Calculated properties

Q: What does rev-vdW-DF2 give for Al(CH3)2Cl on the Al/Sc-terminated (111) surface of Al3Sc at an initial Br coverage of 7.7 atoms nm⁻² (surface cell area 1.16 nm²)?
A: The d_Al–C of the adsorbed species is 1.96 Å and the d_Al–Cl of the adsorbed species is 2.15 Å.